First-principles data

We ran r²SCAN + Landauer transport on Mn segregated to the Σ11 (113)[1-10] symmetric tilt GB in face-centred cubic Cu (Cu-site substitution, solute areal density 1.18 nm⁻²) (remark: this method missed its lab check on pure metals' clean boundaries; what a magnetic solute adds depends strongly on the functional; may not be converged) and found that its specific resistance of one spin channel alone (spin up) is 0.134 fΩ m² and its specific resistance of one spin channel alone (spin down) is 0.258 fΩ m².

When a layer of oxygen (15.5 atoms/nm²) sandwiched between two (110) surfaces of C11b-type MoSi2 (bottom-to-top order, close-packed directions parallel) is calculated with LDA + Landauer transport (remark: the same calculation in r2SCAN missed its lab check on sharp joins of pure metals; an idealized interface; sensitive to the cell, as the crystal has few channels; its magnetic state is unsure; a lower structure may exist), the specific resistance of one spin channel alone (spin up) is 81.8 fΩ m² and the specific resistance of one spin channel alone (spin down) is 81.8 fΩ m².

When Mn at the (11-21)[1-100] symmetric tilt grain boundary in hcp Ru (substituting for Ru, 4.77 solute atoms per nm²) is calculated with r²SCAN + Landauer transport (remark: this method missed its lab check on pure metals' clean boundaries; the functionals differ widely on the added resistance; what a magnetic solute adds depends strongly on the functional; may not be converged), the specific resistance of one spin channel alone (spin up) is 0.904 fΩ m² and the specific resistance of one spin channel alone (spin down) is 1.27 fΩ m².

We ran r²SCAN + Landauer transport on the fcc Cu(111) / 1 atomic plane of hcp Ti(0001) / fcc Cu(111) junction (listed from the bottom up, matched at 4:3:4 surface cells, strained by up to 0.4%, each crystal's close-packed rows turned from the last one's by 30° then 30°, the two leads twinned) (remark: this method missed its lab check on sharp joins of pure metals; an idealized interface; a layer is distorted or partly rebuilt) and found that its specific resistance of one spin channel alone (spin up) is 2.33 fΩ m² and its specific resistance of one spin channel alone (spin down) is 2.89 fΩ m².

When L12 Al3Sc Σ5 (310)[001] STGB containing Ti substituted for Al (GB solute coverage = 1.89 atoms nm⁻²) is calculated with PBEsol + Landauer transport (remark: the same calculation in r2SCAN missed its lab check on pure metals' clean boundaries; what a magnetic solute adds depends strongly on the functional; the functionals differ on the solute's moment; may not be converged; its magnetic state is unsure), the specific resistance of one spin channel alone (spin up) is 3.70 fΩ m² and the specific resistance of one spin channel alone (spin down) is 3.70 fΩ m².

When manganese on the Al sublattice at the Σ3 (111)[1-10] symmetric tilt grain boundary in RuAl with the CsCl structure (GB solute coverage = 6.49 atoms nm⁻²) is calculated with r²SCAN + Landauer transport (remark: this method missed its lab check on pure metals' clean boundaries; the solute hardly binds there; the solute's site lies off the boundary plane; what a magnetic solute adds depends strongly on the functional; may not be converged), the specific resistance of one spin channel alone (spin up) is 4.88 fΩ m² and the specific resistance of one spin channel alone (spin down) is 2.94 fΩ m².

We ran r²SCAN + Landauer transport on the metal-to-metal interface of fcc Rh(111) with an interfacial F dose of 3.6 × 10¹⁴ at/cm² (lower layer first, close-packed directions parallel, aligned electrodes) (remark: this method missed its lab check on sharp joins of pure metals; an idealized interface; it has moments that may be an artifact) and found that its specific resistance of one spin channel alone (spin up) is 0.332 fΩ m² and its specific resistance of one spin channel alone (spin down) is 0.345 fΩ m².

When Al-site Co in the Σ5 (310)/[001] symmetric tilt GB of NiAl with the CsCl structure (GB solute coverage = 1.29 atoms nm⁻²) is calculated with PBEsol + Landauer transport (remark: the same calculation in r2SCAN missed its lab check on pure metals' clean boundaries; the functionals differ widely on the added resistance; what a magnetic solute adds depends strongly on the functional; may not be converged), the specific resistance of one spin channel alone (spin up) is 1.09 fΩ m² and the specific resistance of one spin channel alone (spin down) is 1.54 fΩ m².

We ran r²SCAN + Landauer transport on the B20 CoSi(001) / 7 atomic planes of N-terminated rock-salt TiN(111) / B20 CoSi(001) junction (films in order from the bottom, supercell of 5/12/5 surface cells, strained ≤ 2.4% to match, close-packed rows of each film at 7° then 7° to those of the film below) (remark: this method missed its lab check on sharp joins of pure metals; an idealized interface; may not be converged; sensitive to the cell, as the crystal has few channels) and found that its specific resistance of one spin channel alone (spin up) is 117 fΩ m² and its specific resistance of one spin channel alone (spin down) is 209 fΩ m².

When the hcp Ru(0001) / melt-quenched Ti2ON (thickness ≈ 10 Å) / hcp Ru(0001) trilayer (lowest-energy of 3 small samples, layers listed bottom to top, close-packed rows parallel) is calculated with LDA + Landauer transport (remark: the same calculation in r2SCAN missed its lab check on sharp joins of pure metals; a learned potential made the glass; the film is partly ordered; its magnetic state is unsure), the specific resistance of one spin channel alone (spin up) is 10.9 fΩ m² and the specific resistance of one spin channel alone (spin down) is 10.9 fΩ m².

We ran LDA + Landauer transport on the Σ9 (114)[1-10] symmetric tilt grain boundary in rock-salt HfN (remark: the same calculation in r2SCAN missed its lab check on pure metals' clean boundaries; its magnetic state is unsure) and found that its specific resistance of one spin channel alone (spin up) is 4.44 fΩ m² and its specific resistance of one spin channel alone (spin down) is 4.44 fΩ m².

We ran r²SCAN + Landauer transport on the (032) twinning boundary of C54 TiSi2 (cell setting with a < b < c) (remark: this method missed its lab check on pure metals' clean boundaries) and found that its specific resistance of one spin channel alone (spin up) is 3.47 fΩ m² and its specific resistance of one spin channel alone (spin down) is 3.91 fΩ m².

We ran LDA + Landauer transport on the VSi2/O/VSi2 stack ((0001)-oriented C40 leads, 2.8 O atoms/nm²) (bottom-to-top order, close-packed directions parallel) (remark: the same calculation in r2SCAN missed its lab check on sharp joins of pure metals; an idealized interface; its magnetic state is unsure) and found that its specific resistance of one spin channel alone (spin up) is 3.53 fΩ m² and its specific resistance of one spin channel alone (spin down) is 3.53 fΩ m².

When the bcc Mo(110)/Mo(110) interface with 44.5 × 10¹⁴ O atoms/cm² between the two sides (bottom-to-top order, close-packed directions parallel) is calculated with LDA + Landauer transport (remark: the same calculation in r2SCAN missed its lab check on sharp joins of pure metals; an idealized interface; its magnetic state is unsure; a lower structure may exist), the specific resistance of one spin channel alone (spin up) is 12.5 fΩ m² and the specific resistance of one spin channel alone (spin down) is 12.5 fΩ m².

We ran PBEsol + Landauer transport on the B20 CoSi(001) / one sheet of graphene / B20 CoSi(001) junction (listed from the bottom up, matched at 4:15:4 surface cells, strained by up to 1.5%, each crystal's close-packed rows turned from the last one's by 7° then 7°, taking the sheet's zigzag rows) (remark: the same calculation in r2SCAN missed its lab check on sharp joins of pure metals; an idealized interface; sensitive to the cell, as the crystal has few channels; its magnetic state is unsure; a lower structure may exist) and found that its specific resistance of one spin channel alone (spin up) is 1600 fΩ m² and its specific resistance of one spin channel alone (spin down) is 1620 fΩ m².

We ran LDA + Landauer transport on Mn substituting for Al at the (211) twin boundary in θ-CuAl2 (GB solute coverage = 1.36 atoms nm⁻²) (remark: the same calculation in r2SCAN missed its lab check on pure metals' clean boundaries; may include another fault beside the boundary; what a magnetic solute adds depends strongly on the functional; may not be converged) and found that its specific resistance of one spin channel alone (spin up) is 2.00 fΩ m² and its specific resistance of one spin channel alone (spin down) is 1.91 fΩ m².

When the twin boundary in TaN (WC-type, twin plane (11-23)) is calculated with r²SCAN + Landauer transport (remark: this method missed its lab check on pure metals' clean boundaries; sensitive to the cell, as the crystal has few channels), the specific resistance of one spin channel alone (spin up) is 71.9 fΩ m² and the specific resistance of one spin channel alone (spin down) is 153 fΩ m².

When the CsCl-type RuAl(110) / one sheet of h-BN / CsCl-type RuAl(110) junction (listed bottom to top, matched 5:12:5 in surface cells, largest strain 1.4%, twist angles 5° then 5° between close-packed rows of neighbouring layers, using the sheet's zigzag rows) is calculated with LDA + Landauer transport (remark: the same calculation in r2SCAN missed its lab check on sharp joins of pure metals; an idealized interface; a layer is distorted or partly rebuilt; its magnetic state is unsure), the specific resistance of one spin channel alone (spin up) is 10.2 fΩ m² and the specific resistance of one spin channel alone (spin down) is 10.2 fΩ m².

We ran r²SCAN + Landauer transport on Co segregated to the Σ11 (113)[1-10] symmetric tilt GB in face-centred cubic Ir (Ir-site substitution, solute areal density 2.72 nm⁻²) (remark: this method missed its lab check on pure metals' clean boundaries; the functionals differ widely on the added resistance; what a magnetic solute adds depends strongly on the functional; may not be converged) and found that its specific resistance of one spin channel alone (spin up) is 0.828 fΩ m² and its specific resistance of one spin channel alone (spin down) is 0.706 fΩ m².

When the bcc Mo(110) / 15 atomic planes of O-terminated monoclinic MoO2(010) / bcc Mo(110) junction (films in order from the bottom, supercell of 12/3/12 surface cells, strained ≤ 2.8% to match, close-packed rows of each film at 12° then 12° to those of the film below) is calculated with r²SCAN + Landauer transport (remark: this method missed its lab check on sharp joins of pure metals; an idealized interface; a layer is distorted or partly rebuilt), the specific resistance of one spin channel alone (spin up) is 11.1 fΩ m² and the specific resistance of one spin channel alone (spin down) is 12.1 fΩ m².

When the bcc Mo(110) / about 7 Å of melt-quenched MoO2 / bcc W(110) junction (the lowest in energy of 3 small samples, listed from the bottom up, strained by up to 0.3%, close-packed rows parallel) is calculated with r²SCAN + Landauer transport (remark: this method missed its lab check on sharp joins of pure metals; a learned potential made the glass; the film has reacted with the leads), the specific resistance of one spin channel alone (spin up) is 28.0 fΩ m² and the specific resistance of one spin channel alone (spin down) is 20.2 fΩ m².

We ran r²SCAN + Landauer transport on the (21-32) twin-matrix interface in HCP titanium (remark: this method missed its lab check) and found that its specific resistance of one spin channel alone (spin up) is 5.43 fΩ m² and its specific resistance of one spin channel alone (spin down) is 5.39 fΩ m².

When the hcp Ru(0001) / B20 CoSi(001) junction (bottom-up sequence, lattice matching 15:5 (surface cells), largest strain 1.2%, in-plane rotation of close-packed rows 3° per successive crystal) is calculated with r²SCAN + Landauer transport (remark: this method missed its lab check on sharp joins of pure metals; an idealized interface; sensitive to the cell, as the crystal has few channels), the specific resistance of one spin channel alone (spin up) is 41.3 fΩ m² and the specific resistance of one spin channel alone (spin down) is 67.9 fΩ m².

We ran r²SCAN + Landauer transport on the fcc Rh(111) / B20 CoSi(001) junction (listed from the bottom up, matched at 15:5 surface cells, strained by up to 1.6%, each crystal's close-packed rows turned from the last one's by 3°) (remark: this method missed its lab check on sharp joins of pure metals; an idealized interface; sensitive to the cell, as the crystal has few channels) and found that its specific resistance of one spin channel alone (spin up) is 35.8 fΩ m² and its specific resistance of one spin channel alone (spin down) is 58.0 fΩ m².